DFT results

trigonal zirconium tin platinum selenide ZrSnPt3Se10 (P3m1), at 1.5 GPa by rVV10 => density of states within about 0.4 eV of the Fermi energy 0.224 states/eV per atom
tetragonal Ag2BC2 (I4/mmm), keeping the Mg2BC2 lattice by PET-OMat-S (machine-learned potential) (remark: without LO-TO splitting) => ω_max(Γ) 1606 1/cm
SrAuZn2Sn (I4mm) by HISS => density of states within about 0.2 eV of the Fermi energy 0.272 states/eV per atom
tetragonal Ag2KSbSe4 (I-42m), biaxial ε_∥ = +1%, (100) plane by HISS => volume per atom 29.6 A^3/atom
monoclinic cesium indium chloride CsInCl2 (C2/c), keeping the CsInBr2 lattice by r2SCAN meta-GGA (remark: without LO-TO splitting) => ω_max(Γ) 165 1/cm
orthorhombic tantalum titanium tungsten silicide Ta2TiWSi4 (Pmm2) by r2SCAN meta-GGA => formation energy -0.24 eV per atom
tetragonal ScIn2Al intermetallic (P4/mmm) by DFT (PBEsol) => B_0 73 GPa
Hf2Al (I4/mcm) by r2SCAN meta-GGA => unit-cell parameter a 6.794 Å, cell parameter along the c axis 5.260 Å, ρ_calc 10.51 g/cc, average distance from each atom to its closest neighbor 2.808 Å, average distance d_avg from Al to the 10 nearest atoms 2.843 Å; vs observed: a = 6.785, c = 5.385 Å (CuAl2 type), density = 10.283 g/cm³ (X-ray)
orthorhombic K2AuBi intermetallic (Cmcm) by DFT (PBEsol) => volume per atom 34.3 A^3/atom
Mg2Cd3ZnS6 (C222) by GLLB-SC => average electron effective mass 0.23 mₑ
orthorhombic silver tin telluride AgSn2Te3 (Immm), +3% strain along [010], no Poisson relaxation by rMS-RPBEl => density of states within about 0.2 eV of the Fermi energy 0.394 states/eV per atom, E(ε) − E(0) 6.556 meV per atom, stress along the uniaxial loading direction (positive for tension) 2.418 GPa
monoclinic cesium rubidium gold bromide CsRb5Au2Br4 (C2/m), biaxial ε_∥ = -0.5%, (001) plane by r²SCAN+D4 => E(ε) − E(0) 0.099 meV per atom, mean in-plane stress σ_∥ (positive = tensile) -0.075 GPa